[PBEsol] tetragonal Au5InSb (P4/mmm): bulk modulus = 118 GPa
[LDA] Sn4Pb2SiC (I-4): bulk modulus = 59 GPa
[HSE06] monoclinic N3O2SSc6 (C2/m): bulk modulus = 176 GPa
[PBEsol] tetragonal Sn2Sr (I41/amd): bulk modulus = 38 GPa